DFT results

[r2SCAN] non-crystalline Ga-Zn oxide of metal composition Ga:Zn = 2:1, Ga atom (bonded to 5 O; to 4 O without the defect; 3.75 Å from the defect) at an O vacancy (charge +2; the missing O was bonded to 2 Ga and 1 Zn; nearest metals Ga at 1.8 Å, Zn at 2.3 Å, Ga at 2.4 Å, Ga at 3.1 Å and Ga at 3.1 Å) (remark: such values missed their lab check; a learned potential made the glass): NQCC C_Q for Ga-71 = 9.8 MHz, EFG asymmetry parameter η = 0.85
[r²SCAN with semicore states] non-crystalline In-Ga oxide of metal composition In:Ga = 1:5, Ga atom (bonded to 4 O at 1.80 to 1.93 Å), quenched sample no. 4, free of defects (remark: such values missed their lab check; a learned potential made the glass): NQCC C_Q for Ga-71 = 36.7 MHz